First-principles data

compound, space group, method, CBM effective mass [m_0]
In₄Ba₃O₉, R32, MGGAC, 0.30